DFT results

| Compound | Symmetry | Case | Functional | Remark | Result |
|---|---|---|---|---|---|
| Cs2InBiCl6 | Fm-3m | - | evGW0@r2SCAN | - | calculated smallest valence-to-conduction band gap at the same k-point 2.786 eV |
| BaMg$_2$O$_3$ (barium magnesium oxide) | Immm | under an applied pressure of 12 GPa | rigid-ion Morse (force field) | - | volume per atom 12.2 Å³ per atom |
| PbBeZn$_2$S$_4$ (lead beryllium zinc sulfide) | P3m1 | - | LC-ωPBE | - | volume per atom 20.7 Å³ per atom |
| AuNbF$_6$ (gold niobium fluoride) | Fm$\bar{3}$m | - | GGA-PBEsol | doubtful | directionally averaged hole effective mass (harmonic mean) 1.711 mₑ |
| ordered Zr$_{0.5}$Ti$_{0.5}$O | P321 | - | r²SCAN | - | D(E) averaged from about 0.4 eV below to about 0.4 eV above E$_F$ 0.140 states/eV per atom; maximum phonon frequency at Γ (simulation cell) 591.6 1/cm; formation energy referenced to the P$\bar{6}$2m phases of TiO and ZrO 41.02 meV per atom |
| ZnSiAs$_2$ | R3m | +2% equibiaxial strain in (11$\bar{2}$0) | r²SCAN | without LO-TO splitting | ω$_{max}$(Γ) 426 1/cm |
| ZrNbAl | P63/mmc | - | SevenNet-l3i5 (machine-learned potential) | - | formation energy from the elements -0.27 eV per atom |
| Zn$_4$OTe$_3$ | P$\bar{4}$3m | -1.5% equibiaxial strain in (001) | r2SCAN+SOC | - | volume per atom 23.2 Å³ per atom |
| Cs$_2$BaCd$_2$Se$_4$ (cesium barium cadmium selenide) | C2/m | uniaxially strained by +3.6% along [100] | r²SCAN | - | static dielectric constant ε$_0$ 10.4 |
| Sc-Hf-Pd compound Sc$_2$HfPd | P4/mmm | - | GGA-PBEsol | - | C13 76.77 GPa; C33 119.9 GPa; C44 56.73 GPa; ħω_p (directional average) 4.454 eV; ħω_p,ab 4.969 eV; c-axis Drude plasma frequency 3.181 eV |
| LuScSe$_2$O$_6$F$_2$ | Pm | - | mTASK | doubtful | conduction-band effective mass 1.94 mₑ |
| Au-Ni-In compound AuNi$_2$In | I$\bar{4}$m2 | - | BEEF-vdW | without LO-TO splitting | ω$_{max}$(Γ) 185 1/cm |
| CaCo2SiSn | I4mm | - | BEEF-vdW | - | formation energy from the elements -0.35 eV per atom |
| ZrTiTa4Mo6 | C2/m | - | HSE | without LO-TO splitting | ω$_{max}$(Γ) 247 1/cm |
| Mo-Sn-Pt compound Mo$_6$SnPt | Pm$\bar{3}$ | - | PET-OMAD-S (machine-learned potential) | - | volume per atom 15.7 Å³ per atom |
| Li2CdSnSe2Te2 | C2 | on the lattice of Li2CdGeSe2Te2 | HSE | - | calculated energy gap 1.98 eV |
| CuNb$_2$S$_5$O | P1 | uniaxially strained by +3% along [010] | r²SCAN | - | volume per atom 21.6 Å³ per atom |
| Mo-W-Al compound Mo$_3$W$_2$Al | P4/mmm | - | r²SCAN | - | volume per atom 15.6 Å³ per atom |
| YInO3 | Pnma | +0.8% biaxial strain in the (010) plane | r2SCAN+D3(BJ) | - | calculated smallest valence-to-conduction band gap at the same k-point 3.443 eV |
| MoO2I2 | C2/c | at 4 GPa | vdW-DF-cx | - | D(E) averaged from about 0.2 eV below to about 0.2 eV above E$_F$ 0.215 states/eV per atom |
| Hg2Pb2AsP2Sb | C2 | on the lattice of Cd2Pb2AsP2Sb | GGA-PBEsol | - | calculated energy gap 0.00 eV |
| RbTaF$_6$ (rubidium tantalum fluoride) | Fm$\bar{3}$m | under uniaxial strain of +2% in the [001] direction, other dimensions fixed | r²SCAN | - | static dielectric constant ε$_0$ 3.5 |
| PbB$_2$GeO$_6$ | R$\bar{3}$ | - | vdW-DF2 | - | conduction-band effective mass 0.52 mₑ |
| Pt-Co compound PtCo$_2$ | Cmcm | - | HSE03 | - | D(E) averaged from about 0.2 eV below to about 0.2 eV above E$_F$ 0.406 states/eV per atom; near-E$_F$ spin polarization -45.22 %; largest local magnetic moment (spin contribution) 2.371 μ_B |
| La-Rh-Zn compound LaRh$_2$Zn$_3$ | P6/mmm | - | vdW-DF3-opt1 | - | D(E) averaged from about 0.2 eV below to about 0.2 eV above E$_F$ 0.497 states/eV per atom |
| InGaS2 | I4/mcm | - | HSE | - | formation energy from the elements -0.59 eV per atom |
| In$_6$As$_5$Sb | Pmm2 | - | r²SCAN | - | formation energy from the elements -0.36 eV per atom |
| Zr-Ir-Fe-Co compound Zr$_3$Ir$_6$FeCo$_2$ | C2/m | - | r²SCAN | not the ground state; doubtful: it relaxed to a cell whose proportions differ from the given one's by over 8% | net magnetic moment μ 0.70 Bohr magnetons per atom |
| Li$_5$AgH$_4$At$_2$ | C222 | - | r2SCAN+D3(BJ)-ATM | - | volume per atom 15.6 Å³ per atom |
| LiRuAs$_2$O$_6$ | R3 | - | GGA-PBEsol | not the ground state | min. optical phonon freq. at Γ (imag. as negative) 80.22 1/cm |
| LaInO$_3$ (lanthanum indium oxide) | P6$_3$/mmc | +2.4% equibiaxial strain in (0001) | HSE | - | calculated energy gap 3.61 eV |
| BaTa$_2$F$_6$ (barium tantalum fluoride) | P$\bar{3}$1m | - | GGA-PBEsol | - | volume per atom 14.7 Å³ per atom |